compound, symmetry, functional, average volume per atom [Å³/atom]
Li₄SrSb₂, R3̄m, PET-MAD-S 1.6 (machine-learned potential), 23.2